Simulation summary

Q: What does rev-vdW-DF2 give for N2H4 adsorbed on Ru(0001) precovered with 2.9 CH2CHCH2 per nm² (1.02 nm² cell)?
A: The minimum bond length from adsorbed-species nitrogen to surface ruthenium is 2.23 angstrom, the d(N–H) in the adsorbate is 1.03 angstrom and the adsorbate N–N bond length is 1.46 angstrom.